Calculated properties

crystal, space group, functional, result
Ca2MnVO6, P21/m, r2SCAN+U, Bader partial charge averaged over Ca sites 1.61 e; Bader partial charge averaged over Mn sites 1.84 e; Bader partial charge averaged over V sites 2.38 e; Bader partial charge averaged over O sites -1.24 e
Mn₃ZnO₁₀, P1, r2SCAN+U+rVV10, modulus of rigidity (G) 26.8 GPa; modulus of elasticity 66.5 GPa; Poisson's ratio ν 0.24; ρ 3.64 g/cm^3; modulus of hydrostatic compression 21.2 GPa; A^U 23
PdAu2Te4, Imma, r2SCAN+rVV10, density of electronic states at ε_F 0.52 per eV per atom
MnHfS₃O₁₂, R3c, HSE06, largest sphere-integrated Mn moment magnitude 4.29 μB
In₄PtY, Cmcm, r2SCAN, imaginary part of the interband dielectric function at 3 eV 16; imaginary part of the interband dielectric function at 5 eV 6.3
Ga₃IrSc, Pm3̄m, r2SCAN, plasma frequency 2.94 eV; rms band velocity at the Fermi level 3.85 ×10⁵ m/s; ρ_0λ product 23.1 ×10⁻¹⁶ Ω m²
Sn₂Pd₉Nb, P4/mmm, r2SCAN, average atomic basin volume of niobium from Bader analysis 12.7 Å3; average atomic basin volume of palladium from Bader analysis 16.1 Å3; average atomic basin volume of tin from Bader analysis 15.8 Å3
BiSbSeBr, R3̄m, r2SCAN+rVV10 shifted to the HSE06 gap, "long-wavelength index of refraction 3.53; ion-clamped dielectric constant 12.4; real part of the complex refractive index at 589 nm 3.56; long-wavelength refractive-index anisotropy 0.192; Δn at 589 nm 0.652; E_onset (direct absorption, α = 1/μm) 0.59 eV"